Task: estimate the DFT-r2SCAN result for Al2AgB6 in P6/mmm.
Answer: near-Fermi-level density of states (DOS, window half-width ≈ 0.2 eV) 0.172 states/eV per atom